Computed values

formula & case & functional & remark & thermodynamic threshold energy at 0 K [eV] \\
\hline
the gas-phase dissociative ionization e⁻ + TaF2Cl3 → TaFCl3 + F⁺ + 2 e⁻ & - & B2GP-PLYP-D3(BJ)//ωB97X-D3(BJ) & not checked against measurements & 22.99 \\
formation of the loosely bound complex AlBr2(CO)⁻ and a free Br atom by DEA to AlBr3(CO) in the gas phase & - & B2GP-PLYP-D3(BJ)//ωB97X-D3(BJ) & not checked against measurements & 2.13 \\
the gas-phase dissociative ionization e⁻ + TaCl4(NHMe) → TaCl3(NHMe)⁺ + Cl + 2 e⁻ & - & ωB97M-V//ωB97X-D3(BJ) & not checked against measurements & 10.40 \\
the gas-phase dissociative electron attachment e⁻ + InHEt2 → InEt2 + H⁻ & - & PBE0-D3(BJ)//ωB97X-D3(BJ) & not checked against measurements & 2.26 \\
gas-phase ion-pair formation e⁻ + MoMeF → MoMe⁺ + F⁻ + e⁻ & - & ωB97M-V//ωB97X-D3(BJ) & not checked against measurements & 9.05 \\
reaction Ca(OH)(g) + e⁻ → Ca(g) + OH⁺(g) + 2e⁻ & - & r2SCAN-D4//ωB97X-D3(BJ) & not checked against measurements & 17.37 \\
reaction RhCl(CO)2(g) + e⁻ → Rh(CO)2⁺(g) + Cl(g) + 2e⁻ & - & B2GP-PLYP-D3(BJ)//ωB97X-D3(BJ) & not checked against measurements; a ground state's spin is unsure & 11.62 \\
electron-induced dipolar dissociation (DD) of an isolated Al(PH3) molecule into [PH3]⁺ and Al⁻ & - & CCSD(T)//ωB97X-D3(BJ) & not checked against measurements & 9.64 \\
the gas-phase dissociative ionization e⁻ + CHF2CF2CH2F → CH2FCF2 + CHF2⁺ + 2 e⁻ & parent molecule: 1,1,2,2,3-pentafluoropropane & ωB97M-V//ωB97X-D3(BJ) & - & 12.57 \\
gas-phase ion-pair formation e⁻ + Mo(allyl)2 → Mo(allyl)⁺ + allyl⁻ + e⁻ & - & r2SCAN-D4//ωB97X-D3(BJ) & not checked against measurements; a ground state's spin is unsure & 8.78 \\
gas-phase dissociative ionization e⁻ + PH2(NHtBu) → PH(NHtBu)⁺ + H + 2 e⁻ & - & B2GP-PLYP-D3(BJ)//ωB97X-D3(BJ) & not checked against measurements & 9.67 \\
gas-phase ion-pair formation e⁻ + InMe(O2CH) → InMe⁺ + O2CH⁻ + e⁻ & - & ωB97M-V//ωB97X-D3(BJ) & not checked against measurements & 6.95 \\